1. full-Heusler FeCo2Ga: BEEF-vdW density of states within about 0.4 eV of the Fermi energy 0.424 states/eV per atom, spin polarization near E_F -1.15 %, largest on-site spin moment 2.756 Bohr magnetons